Simulation summary

When W5Ag3 in Immm, #71 is calculated with rev-vdW-DF2 (remark: doubtful: it includes the strain energy of another functional's geometry), the E_form is 0.64 eV/atom. We ran r2SCAN on a neutral Y interstitial in Y3PtAl3Si2 in P-62m (27-atom cell) and found that its displacement d_max of the most displaced host atom is 0.699 angstrom. When Pt2Si in I4/mmm, #139 is calculated with HISS, the average DOS within approximately ±0.4 eV of the Fermi level is 0.211 states/eV per atom. When a sheet of InGa5Te4S2 in Cm (1 layer) is calculated with rVV10, the conduction-band effective mass is 0.30 mₑ. When WPd12Sn3 in P4/mmm, #123 is calculated with PBEsol, the average DOS within approximately ±0.4 eV of the Fermi level is 0.502 states/eV per atom, the Hill-averaged shear modulus GH is 74.09 GPa, the polycrystalline Young's modulus (Hill) is 196.9 GPa, the elastic constant C11 is 274.2 GPa, the elastic constant C12 is 156.6 GPa and the elastic constant C13 is 150.3 GPa. We ran MACE-MPA-0 (machine-learned potential) on NaCd2InS4 in Cm and found that its compression modulus is 41 GPa. When the (110) surface of Ag2HgGeS2Te2 in Fmm2, #42 (film 12.0 angstroms in thickness) is calculated with HSE06, the conduction band minimum below the vacuum level is 4.04 eV. We ran Stillinger-Weber (force field) on CdZn4Se4Te in Imm2 and found that its wavenumber of the lowest-lying optical phonon at the Brillouin zone centre (negative if imaginary) is 50.07 1/cm. We ran PET-OMAD-S (machine-learned potential) on a neutral N vacancy (V(N)) (site 2 of 3) in ordered Zr0.125Ti0.875N in Cmmm, #65 (32-atom supercell, referenced to the pure elements) and found that its ΔEf is 2.84 eV. We ran HSE06+D3(BJ) on a neutral Te vacancy (site 5 of 7) in HfZr3SeTe7 in Pm (24-atom cell, from the pure elements) (remark: doubtful: it includes the strain energy of another functional's geometry) and found that its ΔEf is 3.88 eV. We ran r2SCAN on the (001) surface of MgScPt in Pnma, #62 (film 8.3 angstroms in thickness) and found that its average DOS within approximately ±0.2 eV of the Fermi level is 0.621 states/eV per atom. When Sc6Co3As2P in C2 is calculated with HSE06, the alloy formation enthalpy from the Amm2 parent compounds Sc2CoAs and Sc2CoP is 2.519 meV atom⁻¹. When TiS2 in P4_2/mnm, #136 is calculated with LDA, the average DOS within approximately ±0.4 eV of the Fermi level is 0.233 states/eV per atom. When TaV3Mn4Co8 in Pm-3m, #221 is calculated with r2SCAN, the net spin moment is 1.49 μ_B/atom. When MoCo3Si2Ge2 in P1 is calculated with PET-OMat-S (machine-learned potential), the compression modulus is 163 GPa. We ran HSE06 on a neutral Al vacancy (V(Al)) (5-fold site) in SrAgAl6 in P4/mmm, #123 (32-atom simulation cell) and found that its average DOS within approximately ±0.4 eV of the Fermi level is 0.241 states/eV per atom. When a neutral Pd vacancy (V(Pd)) (site 5 of 5) in Sc3Pd12Sb in P4/mmm, #123 (32-atom simulation cell) is calculated with r2SCAN, the average DOS within approximately ±0.4 eV of the Fermi level is 0.461 states/eV per atom. When Ba5Sr3Ca2Zn2 in Imm2, #44 is calculated with LDA, the average volume per atom is 39.4 Å^3/atom. When the (11-20) surface of Nb2VWC3 in R3m, #160 (film 7.7 angstroms in thickness) is calculated with PBEsol, the workfunction is 3.87 eV. When VGaO2 in R-3m, #166 is calculated with HSE06, the theoretical band-gap energy is 0.00 eV. When the (001) surface of Rh5Ni4 in I4/mmm, #139 (film 3.6 angstroms in thickness) is calculated with PET-OMat-S (machine-learned potential), the surface formation energy is 2.21 J/m2. When a thin film exposing the (100) face of CsRbCaCl4 (slab thickness of about 8 Å) is calculated with HSE06, the theoretical band-gap energy is 5.68 eV. We ran r2SCAN on a neutral interstitial H atom (H(i)) in KCdSbCl6 in P312, #149 (27-atom simulation cell) and found that its theoretical E_LUMO − E_HOMO is 1.448 eV. When the (100) surface of SrMgPd in Pnma, #62 (film 15.0 angstroms in thickness) is calculated with HSE06, the workfunction is 3.52 eV.